Calculated properties

We ran DD-PBE0 on HSE06 geometries on the Fe_i defect in baddeleyite-type hafnia (charge +3, spin 3/2, about Ci symmetry, nucleus: Hf with 7 O at 2.03 to 2.23 Å, 3.01 Å from the atom with the most spin, mean of 2 alike) (remark: hardly checked against measurements for such a metal; the isotropic part lacks core polarization) and found that its A_iso(¹⁷⁷Hf) is 4.68 MHz and its ¹⁷⁷Hf anisotropic hyperfine parameter b (A∥ = a + 2b) is 0.38 MHz.

When Ti on Hf's site in HfZrO4 [Pc] (polar orthorhombic phase, Hf and Zr in alternate (001) planes, charge +1, spin 1/2, about C1 symmetry, nucleus: Hf with 7 O at 2.09 to 2.24 Å, 2.13 Å from the atom with the most spin) is calculated with r2SCAN on HSE06 geometries (remark: hardly checked against measurements for such a metal; a lower, rearranged state exists; the isotropic part lacks core polarization), the A_iso(¹⁷⁷Hf) is -17.1 MHz and the ¹⁷⁷Hf anisotropic hyperfine parameter b (A∥ = a + 2b) is -0.44 MHz.

When a vacancy of O next to a vacancy of Si in HfSiO4 [I41/amd] (charge -3, spin 1/2, about Cs symmetry, nucleus: Hf with 7 O at 1.98 to 2.37 Å, 3.64 Å from the atom with the most spin) is calculated with r2SCAN on HSE06 geometries (remark: hardly checked against measurements for such a metal; the orbital term is left out, and may be large; the isotropic part lacks core polarization), the A_iso(¹⁷⁷Hf) is 98.2 MHz and the ¹⁷⁷Hf anisotropic hyperfine parameter b (A∥ = a + 2b) is 6.85 MHz.